Task: estimate the HISS result for IrCo (P-6m2).
Answer: calculated band gap 0.0 eV

Q: What does DFT-HSE06 give for a (100) slab of Cd2HgTe3 (#36) (13.8 Å film)?
A: The calculated band gap is 1.7 eV.

Task: estimate the DFT-r2SCAN result for a (100) slab of SrZnSb2 (#139) (6.5 Å film).
Answer: calculated band gap 0.0 eV

Q: What does HSE06@PBE give for LaBi3In4O12 (Pm)?
A: The calculated band gap is 3.9 eV.

Task: estimate the DFT-r2SCAN result for a (110) slab of VPt3Zn2 (#123) (7.8 Å film).
Answer: calculated band gap 0.0 eV

Task: estimate the DFT-PBEsol result for a (100) slab of BaMgAsF (#129) (10.9 Å film).
Answer: calculated band gap 1.3 eV

Task: estimate the MS1 result for the (11-20) surface of HfAuAl (P-6m2) (6.6 Å film).
Answer: calculated band gap 0.0 eV

Task: estimate the HISS result for Ti3GaC (#127).
Answer: calculated band gap 0.0 eV